Simulation summary

LAK on r²SCAN geometries gives an O atom (bonded to 2 In and 2 Zn at 1.99 to 2.18 Å) (the lower in coupling of 2 such) in amorphous In-Zn-O with In:Zn = 1:3 (pristine, quenched model 3) (remark: such values missed their lab check; a learned potential made the glass) a C_Q (e²qQ/h) of ¹⁷O of -1.78 MHz.
CCSD(T)//PBE0-D3(BJ) predicts that the gas-phase reaction HfCl4 → HfCl3 + Cl (remark: not checked against measurements) has a bond strength as the dissociation enthalpy at T = 298 K of 501.2 kJ/mol.
PBE0-D3(BJ)//ωB97X-D3(BJ) gives the gas-phase dissociative ionization e⁻ + GaHEt2 → GaEt2⁺ + H + 2 e⁻ (remark: not checked against measurements) a thermodynamic threshold energy at 0 K of 9.01 eV.
r²SCAN+rVV10 predicts that Y-doped wurtzite AlN with Y on 25% of cation sites, filling adjacent (0001) planes one after another (supercell of Al₃₆Y₁₂N₄₈, σ_ij = 0 for all components) has an effective coordination number of yttrium of 3.7, a d_mean(Y), bond length of 2.144 Å, an effective coordination number of aluminum of 4.0, a d_mean(Al), bond length of 1.931 Å, an effective coordination number of nitrogen of 3.7 and a d_mean(N), bond length of 1.964 Å.
r²SCAN+rVV10//rev-vdW-DF2 predicts that the reaction 7/2 [AlH(CH3)2]2(g) + TiF4(g) → TiAl2(s) + 4 Al(CH3)2F(g) + AlH2(CH3)(g) + 5 CH4(g) (remark: this method missed its lab check, putting depositions too far uphill) has a ΔE_elec of reaction of -1.32 eV, a Gibbs reaction energy at 200 °C, all gases at 1 bar each of -4.65 eV, a Gibbs reaction energy at 300 °C, all gases at 1 bar each of -5.36 eV and a Gibbs reaction energy at 400 °C, all gases at 1 bar each of -6.06 eV.
scalar-relativistic LDA gives an isolated pair of neutral Sc and Se atoms (lowest electronic state found, classical scattering by the repulsive part of the potential, by centre-of-mass energy) (remark: not checked against measurements) a diffusion cross-section Q⁽¹⁾ at E = 100 eV of 3.89 Å², a diffusion cross-section Q⁽¹⁾ at E = 300 eV of 2.35 Å², a diffusion cross-section Q⁽¹⁾ at E = 1000 eV of 1.16 Å² and a diffusion cross-section Q⁽¹⁾ at E = 3000 eV of 0.576 Å².
HSE06 (partly with r²SCAN force constants) + T-matrix and Boltzmann transport gives a substitutional P dopant (P_Ge) in Ge-I (defects of charge +1 at 1 × 10²⁰ cm⁻³, no scattering by free electrons or holes) (remark: the same calculation in r2SCAN missed its lab check on dopants that give free carriers) a κ_L (300 K, defect mass perturbation only) of 60.7 W/m·K and a κ_lat at 300 K with the defect modeled as a pure force-constant perturbation of 62.4 W/m·K.
r²SCAN+rVV10 gives the reaction [C4H4N]* + Mo(CO)6 → [C4H4N]Mo(CO)5* + CO at a full inhibitor layer of pyrrole (bound by pyrrole → C4H4N* + ½ H2; 4.6 per nm²) on pristine Mo(110) (lateral cell area: 1.54 nm²) a Mo–N distance between the reacting atoms in the transition state of 3.32 Å and a Mo–C distance between the reacting atoms in the transition state of 3.05 Å.
LAK on r²SCAN geometries predicts that an In atom (bonded to 5 O; to 6 O without the defect; 2.40 Å from the defect) at an O vacancy (charge 0; the missing O was bonded to 3 In and 1 Ga; nearest metals Ga at 1.6 Å, In at 1.9 Å, In at 2.4 Å, In at 2.5 Å and In at 3.7 Å) in amorphous In-Ga-O with In:Ga = 3:1 (remark: such values missed their lab check, which had only other elements; a learned potential made the glass) has a ¹¹⁵In NQCC (C_Q) of 151 MHz.
rev-vdW-DF2 predicts that the reaction SiI3CH3* → CH3* + SiI3* on Si-terminated tetragonal WSi2(112) (remark: not checked against measurements) has an energy of reaction with all species adsorbed separately of -1.32 eV.
r²SCAN+rVV10 gives polar orthorhombic Hf₀.₅Zr₀.₅O₂ (space group Pca2_1) with 6.25% of the cations replaced by La and 6.25% by Ta (zero external stress, single Hf₁₄Zr₁₄La₂Ta₂O₆₄ SQS cell, concerted ferroelectric switching by O migration across the cation layers via Pbcm) a mean anion displacement relative to the cations of 0.712 Å and an effective charge per anion over the polarisation reversal path of -2.03 e.
r²SCAN+rVV10 predicts that polar orthorhombic (Pca21) Hf0.5Zr0.5O2 with Ga on 12.5% of the cation sites and compensating vacancies on 3.12% of the O sites ((001) film at -2% biaxial strain, one quasi-random Hf14Zr14Ga4O62 cell) has a unit-cell volume per cation site of 32.40 Å^3, a mean polar displacement of the anions from their fluorite sites of 0.214 Å and an average biaxial film stress σ_f (compressive negative) of -8.7 GPa.
r²SCAN+rVV10 gives W(CO)6 adsorbed on pristine W(110) (lateral cell area: 1.13 nm²) (remark: the adsorbed molecule has a nearly broken bond) a closest approach of the molecule's C to any surface W atom of 2.02 Å, a closest approach of the molecule's O to any surface W atom of 2.10 Å, a shortest W–W distance between the molecule and the surface of 2.94 Å, a Δd_max(W–C)/d_0 upon adsorption of 26 % and a net QTAIM (Bader) charge of the adsorbed species of -3.45 e.
DFT-PBEsol gives Ru adatom (single) on Ru(0001), top layer Ru_3Mg in composition (remark: not checked against measurements; the added element's arrangement is assumed) an E_d (hopping, easiest direction) of 1.925 eV and an adatom–substrate atom exchange barrier of 2.413 eV.
HSE06 on r²SCAN geometries predicts that a Zn atom (bonded to 4 O; 3.03 Å from the defect) at an O vacancy holding one H (charge -1; as H on metal; the missing O was bonded to 1 In, 2 Ga and 1 Zn; nearest metals Ga at 1.8 Å, In at 2.5 Å, Ga at 2.5 Å, Zn at 2.7 Å and Zn at 2.9 Å) in InGaZnO₄ (amorphous, low density, 5.53 g/cm³) (remark: such values missed their lab check; a learned potential made the glass; it may ionize in a larger cell; metals trap two of the electrons, and in HSE06 such forms are almost never as stable as charge +1; includes a lasting rearrangement of the glass) has a zinc-67 quadrupolar coupling C_Q of -23.4 MHz.
LAK on r²SCAN geometries predicts that an O vacancy holding one H (charge 0; as H on metal; the missing O was bonded to 2 Ga and 1 Zn; nearest metals Zn at 1.8 Å, Ga at 1.8 Å, Ga at 2.4 Å, Ga at 3.0 Å and Ga at 3.3 Å) in amorphous Ga-Zn-O with Ga:Zn = 2:1 (remark: not checked against measurements; a learned potential made the glass; this form is never the stable one in HSE06) has an RMS field spread σ_B of the whole In, Ga and H EPR hyperfine pattern about its center of gravity of 70.5 mT, a standard deviation σ of the entire In, Ga and H hyperfine pattern in ESR after removing the nucleus with the largest contribution of 2.7 mT and a normalized participation ratio of the spin density (~170-atom cell) of 0.041.